{"compound": "CsIBr2", "space_group": "R-3m, No. 166", "method": "hybrid DFT (HSE06)", "mean atomic volume [Å^3/atom]": 42.6}